Simulation summary

Ni7Al2O10 in P-1
functional: r2SCAN+U
E_compound − E_competing phases: 70 meV per atom